Computed values

HSE06+D3(BJ) run on C8H12N4 in P-1 (remark: without LO-TO splitting) finished: highest Γ-point phonon frequency = 3177 1/cm